DFT results

At the PET-OMat-S (machine-learned potential) level, FeNi2Au in R-3m shows an elastic constant C44 of 46.42 GPa, a Poisson's ratio (Hill average) of 0.371, a longitudinal speed of sound in a polycrystal of 4.366 km/s, a transverse speed of sound in a polycrystal of 1.980 km/s and an elastic Debye temperature of 281.6 K.
At the SevenNet-l3i5 (machine-learned potential) level, Y2MnIr4As3 in P-4m2, no. 115 (remark: not the ground state; doubtful: it relaxed to a cell whose proportions differ from the given one's by over 8%) shows an elastic constant C44 of 37.31 GPa, a Poisson's ratio (Hill average) of 0.375, a longitudinal speed of sound in a polycrystal of 4.174 km/s, a transverse speed of sound in a polycrystal of 1.866 km/s and an elastic Debye temperature of 239.6 K.
At the PBEsol level, Ga6As5Sb in P3m1, no. 156 shows an elastic constant C44 of 35.10 GPa, a Poisson's ratio (Hill average) of 0.252, a Vickers hardness (empirical estimate) of 5.817 GPa, a longitudinal speed of sound in a polycrystal of 4.659 km/s, a transverse speed of sound in a polycrystal of 2.683 km/s and an elastic Debye temperature of 309.0 K.
According to PET-OMat-S (machine-learned potential), AgCu2Al4 in R-3m, no. 166 has an elastic constant C44 of 35.44 GPa, a Poisson's ratio (Hill average) of 0.341, a longitudinal speed of sound in a polycrystal of 4.980 km/s, a transverse speed of sound in a polycrystal of 2.443 km/s and an elastic Debye temperature of 318.2 K.
At the SevenNet-0 (machine-learned potential) level, TaRhCoZn in I-4m2, no. 119 shows an elastic constant C44 of 39.66 GPa, a Poisson's ratio (Hill average) of 0.428, a longitudinal speed of sound in a polycrystal of 4.339 km/s, a transverse speed of sound in a polycrystal of 1.538 km/s and an elastic Debye temperature of 215.6 K.
At the EAM (force field) level, Co5Pt4 in I4/mmm, no. 139 shows an elastic constant C44 of 90.86 GPa, a Poisson's ratio (Hill average) of 0.370, a longitudinal speed of sound in a polycrystal of 4.413 km/s, a transverse speed of sound in a polycrystal of 2.005 km/s and an elastic Debye temperature of 288.6 K.
At the EAM (force field) level, CoAl8 in I4/mmm, no. 139 (remark: doubtful: the cell is unstable against strain in DFT) shows an elastic constant C44 of 43.50 GPa, a Poisson's ratio (Hill average) of 0.317, a longitudinal speed of sound in a polycrystal of 6.553 km/s, a transverse speed of sound in a polycrystal of 3.389 km/s and an elastic Debye temperature of 448.9 K.
According to BEEF-vdW, ordered LiCdP0.5Sb0.5 in R3m, no. 160 has an elastic constant C44 of 21.86 GPa, a Poisson's ratio (Hill average) of 0.271, a longitudinal speed of sound in a polycrystal of 3.888 km/s, a transverse speed of sound in a polycrystal of 2.180 km/s and an elastic Debye temperature of 255.2 K.
At the PET-OMat-S (machine-learned potential) level, PtAl4Sn in P4/mmm, no. 123 shows an elastic constant C44 of 12.04 GPa, a Poisson's ratio (Hill average) of 0.411, a longitudinal speed of sound in a polycrystal of 4.104 km/s, a transverse speed of sound in a polycrystal of 1.598 km/s and an elastic Debye temperature of 198.0 K.
At the MACE-MPA-0+D3(BJ) (machine-learned potential) level, CsMg4SbBi2 in P4/mmm, no. 123 shows an elastic constant C44 of 14.91 GPa, a Poisson's ratio (Hill average) of 0.272, a longitudinal speed of sound in a polycrystal of 3.042 km/s, a transverse speed of sound in a polycrystal of 1.701 km/s and an elastic Debye temperature of 178.0 K.
At the r2SCAN level, In2Al3AsBi4 in R3m shows an elastic constant C44 of 20.59 GPa, a Poisson's ratio (Hill average) of 0.278, a longitudinal speed of sound in a polycrystal of 3.475 km/s, a transverse speed of sound in a polycrystal of 1.928 km/s and an elastic Debye temperature of 200.1 K.
At the PET-OMat-S (machine-learned potential) level, MnNi6Mg in P-6m2, no. 187 shows an elastic constant C44 of 57.53 GPa, a Poisson's ratio (Hill average) of 0.298, a longitudinal speed of sound in a polycrystal of 5.550 km/s, a transverse speed of sound in a polycrystal of 2.977 km/s and an elastic Debye temperature of 437.0 K.